{"compound": "BaFeP", "space_group": "P4/nmm", "method": "PET-OMat-S (machine-learned potential)", "average volume per atom [Å³/atom]": 25}
{"compound": "CsUTiTe5", "space_group": "Pmma", "method": "PET-OMat-S (machine-learned potential)", "average volume per atom [Å³/atom]": 35}
{"compound": "Mg2NdSi2", "space_group": "P4/mmm", "method": "PBEsol", "average volume per atom [Å³/atom]": 20}
{"compound": "La8As5S3", "space_group": "R-3m", "method": "r²SCAN", "average volume per atom [Å³/atom]": 28}
{"compound": "Ga6AsP4Sb", "space_group": "P1", "method": "GFN1-xTB (tight binding)", "average volume per atom [Å³/atom]": 25}
{"compound": "K2MnCl4Br2", "space_group": "I4/mmm", "method": "MACE-MPA-0 (machine-learned potential)", "average volume per atom [Å³/atom]": 29}
{"compound": "HfSnGe2O8", "space_group": "Imm2", "method": "r²SCAN", "average volume per atom [Å³/atom]": 11}
{"compound": "Sb4As2S3", "space_group": "C2/m", "method": "SevenNet-l3i5 (machine-learned potential)", "remark": "doubtful: it relaxed to a cell whose proportions differ from the given one's by over 8%", "average volume per atom [Å³/atom]": 28}